Simulation summary

crystal & case & theory & remark & result \\
\hline
amorphous InGaZnO4 of low density (5.53 g/cm³) & In atom (bonded to 5 O at 2.06 to 2.32 Å), defect-free, quenched sample 5 & HSE06 on r²SCAN geometries & such values missed their lab check, which had only other elements; a learned potential made the glass & quadrupole coupling constant C_Q of ¹¹⁵In 248 MHz \\
amorphous oxide with a metal composition of In:Ga:Zn = 2:1:1 & In atom (bonded to 5 O; to 6 O without the defect; 2.68 Å from the defect) at interstitial H (charge -1; as a hydroxyl; nearest metals In at 2.7 Å, In at 2.8 Å, In at 2.9 Å, Ga at 2.9 Å and Ga at 2.9 Å) & HSE06 on r²SCAN geometries & such values missed their lab check, which had only other elements; a learned potential made the glass; metals trap two of the electrons, and in HSE06 such forms are almost never as stable as charge +1; includes a lasting rearrangement of the glass & quadrupole coupling constant C_Q of ¹¹⁵In -374 MHz \\
amorphous oxide with a metal composition of In:Ga:Zn = 10:1:1 & In atom (neighbours O at 2.09, 2.11, 2.19 and 2.24 Å; H at 1.85 Å; nearest metal In at 3.25 Å; 1.85 Å from the defect) at an O vacancy holding one H (charge +1; as H on metal; the missing O was bonded to 4 In; nearest metals In at 2.2 Å, In at 2.2 Å, In at 2.5 Å, In at 3.1 Å and Zn at 3.4 Å) & HSE06 on r²SCAN geometries & such values missed their lab check, which had only other elements; a learned potential made the glass & quadrupole coupling constant C_Q of ¹¹⁵In -181 MHz; quadrupolar asymmetry parameter η$_Q$ 0.18 \\
am-In$_2$O$_3$ & In atom (bonded to 5 O; 3.35 Å from the defect) at interstitial H (charge +1; as a hydroxyl; nearest metals In at 2.5 Å, In at 2.6 Å, In at 2.7 Å, In at 2.8 Å and In at 3.0 Å) & HSE06 on r²SCAN geometries & such values missed their lab check, which had only other elements; a learned potential made the glass & quadrupole coupling constant C_Q of ¹¹⁵In 318 MHz \\
amorphous In-Zn mixed oxide with a molar In-to-Zn ratio of 2:1 & In atom (bonded to 6 O at 2.09 to 2.50 Å), defect-free, quenched sample 1 & r²SCAN with semicore states & such values missed their lab check, which had only other elements; a learned potential made the glass & quadrupole coupling constant C_Q of ¹¹⁵In -285 MHz \\
amorphous oxide with a metal composition of In:Ga:Zn = 5:1:3 & In atom (bonded to 5 O at 2.04 to 2.20 Å), defect-free, quenched sample 4 & DFT-r2SCAN & such values missed their lab check, which had only other elements; a learned potential made the glass & quadrupole coupling constant C_Q of ¹¹⁵In 414 MHz; quadrupolar asymmetry parameter η$_Q$ 0.48 \\
amorphous oxide with a metal composition of In:Ga:Zn = 3:1:2 & In atom (bonded to 5 O; to 6 O without the defect; 2.42 Å from the defect) at an O vacancy (charge +2; the missing O was bonded to 3 In and 1 Zn; nearest metals Zn at 1.9 Å, In at 2.3 Å, In at 2.4 Å, In at 2.6 Å and In at 3.4 Å) & DFT-r2SCAN & such values missed their lab check, which had only other elements; a learned potential made the glass; includes a lasting rearrangement of the glass; the sign means little, as η is near 1 & quadrupole coupling constant C_Q of ¹¹⁵In 198 MHz; quadrupolar asymmetry parameter η$_Q$ 0.93 \\
amorphous oxide with a metal composition of In:Ga:Zn = 1:1:2 & In atom (bonded to 5 O at 2.06 to 2.17 Å), defect-free, quenched sample 2 & HSE06 on r²SCAN geometries & such values missed their lab check, which had only other elements; a learned potential made the glass; the sign means little, as η is near 1 & quadrupole coupling constant C_Q of ¹¹⁵In 139 MHz \\
amorphous In-Ga mixed oxide with a molar In-to-Ga ratio of 1:1 & In atom (bonded to 6 O at 2.10 to 2.40 Å), defect-free, quenched sample 4 & LAK on r²SCAN geometries & such values missed their lab check, which had only other elements; a learned potential made the glass & quadrupole coupling constant C_Q of ¹¹⁵In 159 MHz \\
amorphous In-Ga-Zn oxide (In:Ga:Zn = 4:1:1) & In atom (bonded to 6 O; 3.89 Å from the defect) at an O vacancy holding one H (charge -1; as H on metal; the missing O was bonded to 1 In and 2 Ga; nearest metals Zn at 1.7 Å, In at 1.8 Å, In at 2.3 Å, In at 2.4 Å and Ga at 3.5 Å) & LAK on r²SCAN geometries & such values missed their lab check, which had only other elements; a learned potential made the glass; metals trap two of the electrons, and in HSE06 such forms are almost never as stable as charge +1 & quadrupole coupling constant C_Q of ¹¹⁵In 232 MHz \\
amorphous In-Ga-Zn oxide (In:Ga:Zn = 2:1:2) & In atom (bonded to 5 O; 3.98 Å from the defect) at an O vacancy (charge 0; the missing O was bonded to 1 In, 1 Ga and 2 Zn; nearest metals Zn at 1.5 Å, Ga at 1.7 Å, In at 1.9 Å, Zn at 2.6 Å and Zn at 3.6 Å) & DFT-r2SCAN & such values missed their lab check, which had only other elements; a learned potential made the glass & quadrupole coupling constant C_Q of ¹¹⁵In 275 MHz; quadrupolar asymmetry parameter η$_Q$ 0.39 \\
amorphous oxide with a metal composition of In:Ga:Zn = 3:1:1 & In atom (neighbours O at 2.03, 2.03, 2.14, 2.23 and 2.23 Å; nearest metal Ga at 3.05 Å; 2.49 Å from the defect) at an O vacancy (charge +2; the missing O was bonded to 2 In and 2 Zn; nearest metals Zn at 2.2 Å, In at 2.4 Å, In at 2.5 Å, Zn at 2.7 Å and Ga at 3.4 Å) & DFT-r2SCAN & such values missed their lab check, which had only other elements; a learned potential made the glass & quadrupole coupling constant C_Q of ¹¹⁵In -307 MHz; quadrupolar asymmetry parameter η$_Q$ 0.23 \\